DFT results

compound & space group & theory & result \\
\hline
monoclinic BaMn(SO$_{4}$)$_{2}$ & C2/m & r2SCAN+U & net magnetization 0.00 μB/atom \\
monoclinic Ba$_{8}$PdAg$_{2}$ & C2/m & r2SCAN & formation enthalpy -0.20 eV/atom \\
monoclinic RbKGeSe$_{2}$S & C2/m & r2SCAN+rVV10 & electron density-of-states effective mass 1.0 m₀; electron effective density of states (Nc) at 300 K 2.6e+19 cm⁻³; ΔE to next CB 0.75 eV; m$_{h}$* 2.1 m₀; hole DOS mass m$_{dh}$ 3.1 m₀; effective density of states for holes at T = 300 K 1.4e+20 cm⁻³ \\
ScZrMn4 & F-43m & r2SCAN & average partial charge on scandium by Bader partitioning 1.45 e; average partial charge on zirconium by Bader partitioning 1.15 e; average partial charge on manganese by Bader partitioning -0.65 e \\
tetragonal CuHg$_{2}$GaSe$_{4}$ & I$\bar{4}$ & HSE06 with spin–orbit coupling & hole effective mass along the heaviest direction 0.68 m₀; hole DOS mass m$_{dh}$ 0.95 m₀; effective density of states for holes at T = 300 K 2.3e+19 cm⁻³ \\
orthorhombic Ga$_{3}$Al$_{5}$ & Fmmm & r2SCAN & ε$_{2}$ at 3 eV excluding the intraband (Drude) term 5.1; ε$_{2}$ at 5 eV excluding the intraband (Drude) term 1.0 \\
rhombohedral Sc$_{4}$Pt$_{2}$Ga & R$\bar{3}$m & r2SCAN & volume-normalized absorption cross section of a small nanosphere in water (400–700 nm) 20 μm²/μm³; volume-normalized absorption cross section of a small nanosphere in water (700–1350 nm) 6.1 μm²/μm³ \\
tetragonal Y$_{4}$Ru$_{3}$Au & P4/mmm & r2SCAN & ε$_{2}$ at 0.5 eV excluding the intraband (Drude) term 81; ε$_{2}$ at 0.75 eV excluding the intraband (Drude) term 46; ε$_{2}$ at 1 eV excluding the intraband (Drude) term 29; ε$_{2}$ at 1.25 eV excluding the intraband (Drude) term 20; ε$_{2}$ at 1.5 eV excluding the intraband (Drude) term 14; ε$_{2}$ at 2 eV excluding the intraband (Drude) term 12 \\